crystal	symmetry	case	theory	result
ZrTi2Mn3(11-23) surface	R3m, rhombohedral	-	r²SCAN	surface formation energy 1.86 J/m^2
AuGaSe2	C2	-	r²SCAN	compression modulus 40 GPa
Cs4GeO3(NH2)2	P2_1/c, monoclinic	-	r²SCAN	compression modulus 20 GPa
InRuO4	I4_1md, tetragonal	-	r²SCAN	maximum magnetic moment on an individual atom 1.39 μ_B; magnetisation μ0M 0.00 T; lowest energy among non-FM spin configurations, referenced to FM -114 meV per magnetic atom
CsCl-type RhZn	-	-	r²SCAN	crystal density 10.50 g/cc; formation energy ΔEcp relative to the most competing phases -40 meV per atom; atomization energy per atom 3.89 eV atom⁻¹; total density of states (TDOS) at EF 0.47 per eV per atom
Ba2RhTaO6	Fm-3m, cubic	-	r²SCAN	formation energy -2.73 eV atom⁻¹
GeSb4S4	P-3m1, trigonal	-	r2SCAN+rVV10	formation energy -0.15 eV atom⁻¹
Zr5GaBi	I4/mmm, tetragonal	-	r²SCAN	formation energy -0.37 eV atom⁻¹
LiMnCuGa	F-43m	-	r²SCAN	crystal density 6.16 g/cc; formation energy ΔEcp relative to the most competing phases 34 meV per atom; atomization energy per atom 3.10 eV atom⁻¹; total density of states (TDOS) at EF 0.17 per eV per atom
CuNiFeS4	Imma, orthorhombic	-	r2SCAN+rVV10	crystal density 4.51 g/cc; atomization energy per atom 4.15 eV atom⁻¹; total density of states (TDOS) at EF 0.404 per eV per atom
Pt3Se2	R32	-	r2SCAN+rVV10	crystal density 13.30 g/cc; formation energy ΔEcp relative to the most competing phases 251 meV per atom; atomization energy per atom 4.83 eV atom⁻¹; total density of states (TDOS) at EF 0.41 per eV per atom
CsBPO4F	P2_13, cubic	wavelength: 589	HSE06 with independent particles, at long wavelengths	zero-frequency refractive index n(0) from HSE06 bands in the IPA 1.55; Δn(ω→0) (IPA on HSE06 bands) 0.000